First-principles data

aqueous H$_{3}$PO$_{4}$–H$_{3}$O⁺ etching of the Si-O bond of Si(OH)$_{2}$-O in the ring cluster Si(OH)$_{2}$O(SiH$_{2}$O)$_{2}$ (model of strained SiO$_{2}$), associative mechanism, 3 additional explicit waters, preformed etchant complex at 1 mol/L by LC-ωPBE-D3(BJ)/SMD//B3LYP-D4 (remark: this method missed its lab check; the change with temperature is unreliable) -> log10(k$_{Eyring}$/s⁻¹) per bond at 80 °C with 1 mol/L pre-associated etchant 1.6, log10(k$_{Eyring}$/s⁻¹) per bond at 160 °C with 1 mol/L pre-associated etchant 1.6
attack of aqueous F⁻, accompanied by NH$_{4}$⁺, on SiO$_{2}$ (modeled by the Si(OSiH$_{3}$)$_{3}$-OH cluster) with rupture of the Si–O bond, associative mechanism, 3 additional explicit waters, preformed etchant complex at 1 mol/L by ωB97M-V/C-PCM//B3LYP-D4 (remark: this method missed its lab check; the change with temperature is unreliable) -> log10(k$_{Eyring}$/s⁻¹) per bond at 80 °C with 1 mol/L pre-associated etchant 3.3
OH⁻-induced splitting of the B–O bond in the borosilicate glass model B(OH)$_{2}$-OSi(OH)$_{3}$ under aqueous conditions, explicit solvation by 6 further H2O, 1 mol dm⁻³ etchant, by an associative mechanism by r2SCAN-D4/SMD//B3LYP-D4 (remark: this method missed its lab check; the change with temperature is unreliable) -> common logarithm of the transition-state theory (TST) rate per bond per second in 1 molar etchant at 80 °C 7.2
splitting of the silicon model compound SiH(SiH$_{3}$)$_{2}$-SiH$_{3}$ at the Si-Si bond by the F⁻ anion in water, 1 explicit waters beyond the reactants, c(etchant) = 1 mol/L, associative by LC-ωPBE-D3(BJ)/SMD//B3LYP-D4 (remark: this method missed its lab check; the change with temperature is unreliable; with so few waters the barrier may be far off) -> common logarithm of the transition-state theory (TST) rate per bond per second in 1 molar etchant at 80 °C -2.5
the aqueous cleavage of the Si-N bond of SiF3-NHSiH3 (a cluster model of silicon nitride) by OH⁻, no further explicit waters, etchant at 1 mol/L, associative path by r2SCAN-D4/SMD//B3LYP-D4 (remark: this method missed its lab check; the change with temperature is unreliable; with so few waters the barrier may be far off; ωB97M-V's Si-N barriers are far below those from measured etch rates) -> common logarithm of the transition-state theory (TST) rate per bond per second in 1 molar etchant at 80 °C -2.6
Si–N bond-breaking reaction in the etching of SiCN by aqueous OH⁻ with N(CH$_{3}$)$_{4}$⁺, modeled by the Si(CH$_{2}$SiH$_{3}$)(OH)$_{2}$-NHSiH$_{3}$ cluster, associative mechanism, 3 additional explicit waters, preformed etchant complex at 1 mol/L by r2SCAN-D4/SMD//B3LYP-D4 (remark: this method missed its lab check; the change with temperature is unreliable; ωB97M-V's Si-N barriers are far below those from measured etch rates) -> log10(k$_{Eyring}$/s⁻¹) per bond at 80 °C with 1 mol/L pre-associated etchant 2.9
the aqueous cleavage of the Si-Si bond of Si(SiH3)(OH)2-SiH3 (a cluster model of silicon) by HF, 1 further explicit water, etchant at 1 mol/L, associative path by ωB97M-V/C-PCM//B3LYP-D4 (remark: this method missed its lab check; the change with temperature is unreliable) -> common logarithm of the transition-state theory (TST) rate per bond per second in 1 molar etchant at 80 °C -3.5
aqueous PAA + HF oxidation of the Ge–Si bond of GeH$_{3}$–SiH$_{3}$, a SiGe cluster model, 1 mol dm⁻³ preassociated etchant, 3 further water molecules treated explicitly, oxidation in one elementary step by ωB97M-V/C-PCM//B3LYP-D4 (remark: this method missed its lab check; the change with temperature is unreliable; ωB97M-V's barriers for Ge and SiGe are far above those from measured etch rates) -> log10(k$_{Eyring}$/s⁻¹) per bond at 80 °C with 1 mol/L pre-associated etchant -8.1
cleavage of the Ga–O bond by aqueous F⁻ in the GaCl$_{2}$(H$_{2}$O)-OGa(OH)$_{2}$(H$_{2}$O) cluster model of Ga$_{2}$O$_{3}$, 1 M etchant, 3 more waters treated explicitly, bond from the metal to the incoming group forms first by r2SCAN-D4/SMD//B3LYP-D4 (remark: this method missed its lab check; the change with temperature is unreliable; the metal has fewer neighbors than in many solids, so may react far more easily than its film; the metal may hold too few waters; ωB97M-V's barriers on metals are below measured ones; forms with a further bridge, which can be much lower, were left out) -> common logarithm of the transition-state theory (TST) rate per bond per second in 1 molar etchant at 80 °C 9.1
the aqueous cleavage of the Si-H bond of Si(SiH3)3-H (a cluster model of silicon) by OH⁻, 2 further explicit waters, etchant at 1 mol/L, associative path by r2SCAN-D4/SMD//B3LYP-D4 (remark: this method missed its lab check; the change with temperature is unreliable) -> common logarithm of the transition-state theory (TST) rate per bond per second in 1 molar etchant at 80 °C 2.7
the aqueous cleavage of the B-O bond of B(OH)2-OSi(OH)3 (a cluster model of borosilicate glass) by HF2⁻, 4 further explicit waters, etchant at 1 mol/L, associative path by PBE0-D3(BJ)/SMD//B3LYP-D4 (remark: this method missed its lab check; the change with temperature is unreliable) -> common logarithm of the transition-state theory (TST) rate per bond per second in 1 molar etchant at 80 °C 6.0
aqueous HF$_{2}$⁻ etching of the ring Si–Si bond SiH(OH)-SiH$_{2}$ in SiH(OH)(SiH$_{2}$)$_{5}$, a cluster model of a-Si, explicit solvation by 3 further H2O, 1 mol dm⁻³ etchant, by an associative mechanism by PBE0-D3(BJ)/SMD//B3LYP-D4 (remark: this method missed its lab check; the change with temperature is unreliable) -> common logarithm of the transition-state theory (TST) rate per bond per second in 1 molar etchant at 80 °C 2.7
the aqueous cleavage of the Zr-O bond of Zr(OH)3-OZr(OH)3 (a cluster model of ZrO2) by water, 3 further explicit waters, in pure water, hydrolysis by LC-ωPBE-D3(BJ)/SMD//B3LYP-D4 (remark: this method missed its lab check; the change with temperature is unreliable; the metal has fewer neighbors than in many solids, so may react far more easily than its film; the metal may hold too few waters; ωB97M-V's barriers on metals are below measured ones; forms with a further bridge, which can be much lower, were left out) -> log10 of the pseudo-first-order Eyring rate constant per bond in s⁻¹ at 80 °C in pure water 5.0, log10 of the pseudo-first-order Eyring rate constant per bond in s⁻¹ at 160 °C in pure water 6.3
aqueous oxidation of the Si-Sb bond of SiH2(OH)-SbH2 (a cluster model of antimony-doped silicon) by H2SO5, 1 mol dm⁻³ preassociated etchant, 3 further water molecules treated explicitly, oxidation in one elementary step by ωB97M-V/C-PCM//B3LYP-D4 (remark: this method missed its lab check; the change with temperature is unreliable; a lower path may exist) -> log10(k$_{Eyring}$/s⁻¹) per bond at 80 °C with 1 mol/L pre-associated etchant 2.1, log10(k$_{Eyring}$/s⁻¹) per bond at 130 °C with 1 mol/L pre-associated etchant 2.3
In(OH)$_{2}$(H$_{2}$O)-OZn(OH)(H$_{2}$O)$_{2}$ cluster (model of an In-, Ga-, Zn- or Sn-based oxide such as IGZO or ITO) undergoing In-O bond cleavage by HF in aqueous solution, 1 M etchant, 3 more waters treated explicitly, bond from the metal to the incoming group forms first by r2SCAN-D4/SMD//B3LYP-D4 (remark: this method missed its lab check; the change with temperature is unreliable; the metal has fewer neighbors than in many solids, so may react far more easily than its film; the metal may hold too few waters; ωB97M-V's barriers on metals are below measured ones; forms with a further bridge, which can be much lower, were left out) -> common logarithm of the transition-state theory (TST) rate per bond per second in 1 molar etchant at 80 °C 8.0
aqueous cleavage of the Si-H bond of SiH2(CH3)-H (a cluster model of hydrogen-rich SiC or SiCO) by F⁻, explicit solvation by 3 further H2O, 1 mol dm⁻³ etchant, by an associative mechanism by LC-ωPBE-D3(BJ)/SMD//B3LYP-D4 (remark: this method missed its lab check; the change with temperature is unreliable) -> common logarithm of the transition-state theory (TST) rate per bond per second in 1 molar etchant at 80 °C -5.3